{"formula": "α-cristobalite SiO2(101) surface with 2.4 trimethylsiloxy and 2.4 OH groups per nm²", "case": "band of the rock of CH3 bonded to Si (mixed with the antisymmetric Si-C stretch of CH3 bonded to Si; motion of the slab's own bonds; the 2nd highest in wavenumber of 3 such; 6 modes per cell) at the reacting site after the step O-H* + SiMe3(NMe2) → O-SiMe3* + HNMe2, 1.6 nm² cell", "xc": "r2SCAN+rVV10", "remark": "such values missed their lab check in r2SCAN+rVV10; one of several forms of this termination; the product may have lower forms; less sure, as it couples to atoms that were held", "lowest harmonic frequency in the band [cm-1]": 754, "harmonic wavenumber of the highest mode in the band [cm-1]": 799, "harmonic wavenumber for polarization perpendicular to the surface [cm-1]": 784, "band position (harmonic, electric vector parallel to the surface) [cm-1]": 778}